{"formula": "amorphous La2Si2O7", "case": "reaction La-O + H2 → La-H + H-O of one molecule with one La-O bond, at one 2.64 Å bond picked as typical, with the attacked La bonded to 8 O, and the leaving O to 1 Si and 3 La at angles of 94°, 98° and 113° to the bond", "xc": "r²SCAN on r²SCAN+rVV10 geometries", "remark": "not checked against measurements; a learned potential made the glass; the search is unsure in glasses with a metal", "energy of the molecule beside the bond before it reacts (relative to the free gas and the empty glass) [eV]": 0.16}
{"formula": "Y2Si2O7 glass", "case": "reaction Si-O + NH3 → Si-NH2 + H-O of one molecule with one Si-O bond, one reaction site chosen for a low transition state: 1.61 Å bond, attacked Si 4-fold coordinated by O, leaving O linked to 1 Si and 2 Y, making angles of 88° and 141° with the bond", "xc": "r²SCAN on r²SCAN+rVV10 geometries", "remark": "not checked against measurements; a learned potential made the glass; other bonds change too; the search is unsure in glasses with a metal", "energy of the molecule beside the bond before it reacts (relative to the free gas and the empty glass) [eV]": -0.50}